Q: What does SCAN+rVV10 give for Sr$_4$ZnAl [P4/mmm, #123] (on the lattice of Ca4ZnAl) (remark: doubtful)?
A: The D(E) averaged from about 0.2 eV below to about 0.2 eV above E$_F$ is 0.527 states/eV per atom.

Q: What does DFT-PBEsol give for Y6C3SeS2 [C2/m]?
A: The enthalpy of formation is -1.33 eV/atom.

Task: estimate the DFT (LDA) result for Sc$_4$AlGaN$_2$ [P$\bar{6}$m2, #187] (remark: doubtful: it includes the strain energy of another functional's geometry).
Answer: enthalpy of formation -1.45 eV/atom

Experimentally, BaSnO3 (Pm-3m) has an electronic permittivity of 3.3 (single crystal, 298 K, flux-grown). Experimentally, BaSnO3 (cubic perovskite, Pm-3m) has a refractive index of 2.35 (single crystal, at 355 nm).
Q: What does DFT-r2SCAN give for BaSnO$_3$ [Pnma, #62]?
A: The average high-frequency dielectric constant is 3.432 and the long-wavelength refractive index n$_∞$ averaged over polarisation directions is 1.853.

Q: What does HISS give for ScIrGa$_5$ [P4/mmm, #123]?
A: The lowest Γ-point phonon frequency excluding acoustic modes (imaginary reported as negative) is 96.03 1/cm.

Task: estimate the DFT-HSE06 result for Zr$_4$PdPt$_3$Ge$_4$ [P$\bar{4}$3m, #215].
Answer: enthalpy of formation -1.14 eV/atom

Q: What does DFT-PBEsol give for Nb$_4$CuGa [I422, #97]?
A: The K$_0$ is 186 GPa.

Task: estimate the DFT-r2SCAN result for Mn$_2$Fe$_7$ [P$\bar{3}$1m, #162] (remark: not the ground state; doubtful).
Answer: enthalpy of formation 0.69 eV/atom